{"compound": "SiCO4", "space_group": "P63mc, no. 186", "method": "DFT (PBE)", "calculated VBM–CBM gap [eV]": 5.8}
{"compound": "MgSrGe", "space_group": "F-43m, no. 216", "method": "vdW-DF-cx", "calculated VBM–CBM gap [eV]": 0.9}
{"compound": "WZ GaAs", "system": "+2% biaxial strain in (10-10), no Poisson relaxation", "method": "HSE06@PBE", "calculated VBM–CBM gap [eV]": 0.8, "experiment": "unstrained GaAs (F-43m): band gap 1.42 eV (300 K)"}
{"compound": "Al2Ga2Ba", "space_group": "Imm2, no. 44", "method": "PBEsol+D3(BJ)", "calculated VBM–CBM gap [eV]": 0.0}